Calculated properties

At the hybrid DFT (HSE06) level, a pair made of a Sr atom occupying a Hf lattice site and a S atom occupying an O lattice site (SrHf–SO) in monoclinic HfO₂ (charge +1, spin 1/2, on the O site with 3 Hf at a mean 2.08 Å, about C1 symmetry, nucleus: Hf with 7 O at 2.09 to 2.25 Å and 1 S at 2.57 Å, 2.57 Å from the atom with the most spin) (remark: this charge is never the stable one; the isotropic part lacks core polarization) shows a ¹⁷⁷Hf HFC principal value A_ii (lowest in magnitude) of -5.52 MHz, a principal component of A(¹⁷⁷Hf) with the second-largest magnitude of -6.64 MHz and a ¹⁷⁷Hf A-tensor eigenvalue of largest magnitude of -6.88 MHz.
According to hybrid DFT (HSE06), a pair made of an Y atom occupying a Zr lattice site and a Ga atom occupying a Hf lattice site (YZr–GaHf) in ordered Hf₀.₅Zr₀.₅O₂ (Pc) (polar orthorhombic phase, Hf and Zr in alternate (001) planes, charge -1, spin 1/2, about C1 symmetry, nucleus: Hf with 7 O at 2.03 to 2.29 Å, 2.29 Å from the atom with the most spin) (remark: this charge is never the stable one; the isotropic part lacks core polarization) has a ¹⁷⁷Hf HFC principal value A_ii (lowest in magnitude) of -14.3 MHz, a principal component of A(¹⁷⁷Hf) with the second-largest magnitude of -15.1 MHz and a ¹⁷⁷Hf A-tensor eigenvalue of largest magnitude of -16.3 MHz.
At the hybrid DFT (HSE06) level, B on Si's site next to interstitial H in HfSiO4 (I41/amd) (charge +1, spin 1/2, about C1 symmetry, nucleus: Hf with 8 O at 2.05 to 2.33 Å, 2.33 Å from the atom with the most spin) (remark: the isotropic part lacks core polarization) shows a ¹⁷⁷Hf HFC principal value A_ii (lowest in magnitude) of -9.12 MHz, a principal component of A(¹⁷⁷Hf) with the second-largest magnitude of -9.35 MHz and a ¹⁷⁷Hf A-tensor eigenvalue of largest magnitude of -11.2 MHz.